Computed values

[DFT-PBEsol] Hf2RuGe2 (space group P4/mbm), (100) surface, 12.8 Å film: workfunction = 4.1 eV
[DFT-PBEsol] Pt3NiO8, neutral Pt vacancy in a sheet, 36-atom cell: workfunction = 7.1 eV
[DFT (LDA)] InAl8(001) surface (space group I4/mmm, #139), 6.0 Å film: workfunction = 4.6 eV
[WC] Ta3WSe8 (space group Cm, #8), 2D slab, 1 layer: workfunction = 5.4 eV
[vdW-DF3-opt2] GaSb(100) surface (space group I-4m2, #119), 13.6 Å film: workfunction = 4.5 eV; vs measured: GaSb (F-43m): work function = 4 eV (single crystal, (100) face, p-type)
[DFT-PBEsol] MnFeAl4(101) surface (space group P4/mmm, #123), 8.5 Å film (remark: doubtful): workfunction = 4.2 eV
[HISS+SOC] Pd2ZnIn2, (100) slab, about 10 Å thick (on the ordered crystal's own axes), with Tl for the outermost In: workfunction = 4.5 eV
[DFT-PBEsol] AgS2(001) surface (space group Pa-3, #205), 9.2 Å film: workfunction = 5.1 eV
[hybrid DFT (HSE06)] Hf5Co4Zn(110) surface (space group P4/mmm, #123), 6.7 Å film (remark: doubtful): workfunction = 4.1 eV
[DFT (LDA)] VRuCoGa(110) surface (space group F-43m, #216), 6.2 Å film: workfunction = 5.0 eV
[r2SCAN+rVV10+SOC] LuHCl (space group R-3m, #166), 2D slab, 2 layers (remark: doubtful): workfunction = 3.1 eV
[DFT (r2SCAN)] PtAg3, (010) slab, about 8 Å thick ({110} on the underlying cubic axes): workfunction = 4.4 eV
[r2SCAN+rVV10] MgPtNiAl(110) surface (space group F-43m, #216), 8.5 Å film: workfunction = 4.5 eV
[DFT (LDA)] ZrTi2Mn(110) surface (space group P4/mmm, #123), 4.2 Å film: workfunction = 4.1 eV
[TM] MnPt3 (space group P63/mmc), (0001) surface, 9.0 Å film: workfunction = 5.3 eV
[r2SCAN+SOC] Lu2CAt2 (space group P-3m1, #164), 2D slab, 3 layers (remark: doubtful): workfunction = 3.9 eV
[DFT-PBEsol] Ga2BiSbO8(100) surface (space group Cmmm, #65), 9.7 Å film: workfunction = 7.2 eV
[DFT (r2SCAN)] LaNiSi2(11-20) surface (space group R-3m, #166), 3.9 Å film: workfunction = 3.8 eV
[DFT-PBEsol] WFe2Ni(100) surface (space group I-4m2, #119), 7.2 Å film: workfunction = 4.7 eV
[LAK] RuPdGeSi(100) surface (space group Pmn21, #31), 9.4 Å film: workfunction = 4.6 eV
[DFT (LDA)] Sc6Ir5Pt(010) surface (space group Cmmm, #65), 6.6 Å film: workfunction = 4.0 eV
[DFT-PBEsol] Ta6Al7, (10-11) film, about 13 Å thick, with Ga for the outermost Al: workfunction = 4.0 eV
[DFT-PBEsol] BaYZn2Ge2, (11-20) slab, about 8 Å thick (on the ordered crystal's own axes), with Li for the outermost Zn: workfunction = 2.9 eV
[DFT-PBEsol] HfSTe, Lu substituting for Hf (12-fold site) in a sheet, 1 in 12 (remark: doubtful): workfunction = 5.2 eV